1. ordered TaW0.5Mo0.5 (Fm-3m, #225): vdW-DF-cx V/N 17 Å³ per atom
2. ZrPdGe (P6_3mc, #186): PBEsol V/N 17 Å³ per atom
3. Ca3N2 (P6_3/mmc, #194): PET-OMAD-S+D3(BJ) (machine-learned potential) V/N 18 Å³ per atom
4. BaAuIn3 (I4mm, #107), +2% biaxial strain in the (110) plane: r2SCAN V/N 28 Å³ per atom